First-principles data

With transition-state theory on rev-vdW-DF2//r²SCAN+rVV10, we obtain for the reaction [C4H7O2]* + Ru(EtCp)2 → EtCp* + [C4H7O2]Ru(EtCp)* (Ru(EtCp)2 = bis(ethylcyclopentadienyl)ruthenium) at a full inhibitor layer of butanoic acid (bound by nPrCOOH → C4H7O2* + ½ H2; 5.6 per nm²) on bare TiN(100) surface (10 Pa gas pressure, 1.78 nm² cell) (remark: not checked against measurements; from a constrained structure, not a true saddle; the final products' energy is unknown; with estimated vibrations) a log10 of the net rate per site in s⁻¹, ignoring competing reactions (150 °C) of -93.2, a log10 of the net rate per site in s⁻¹, ignoring competing reactions (250 °C) of -75.6 and a log10 of the net rate per site in s⁻¹, ignoring competing reactions (350 °C) of -63.6.
With transition-state theory on rev-vdW-DF2//r²SCAN+rVV10, we obtain for the reaction O-H* + Hf(MeCp)2Me(OMe) → O-Hf(MeCp)2Me* + MeOH (Hf(MeCp)2Me(OMe) = methoxo(methyl)bis(methylcyclopentadienyl)hafnium) at a full inhibitor layer of ethanol (bound by EtOH + OH* → C2H5O* + H2O; 5.9 per nm²), less one molecule per cell, on amorphous HfO2 with 6.7 OH/nm² (10 Pa gas pressure, 1.19 nm² cell) (remark: not checked against measurements; a spectator ligand has slipped on or left its metal; one patch of a glass that a learned potential made; with estimated vibrations) a log10 of the net rate per site in s⁻¹, ignoring competing reactions (150 °C) of -30.1, a log10 of the net rate per site in s⁻¹, ignoring competing reactions (250 °C) of -25.1 and a log10 of the net rate per site in s⁻¹, ignoring competing reactions (350 °C) of -21.8.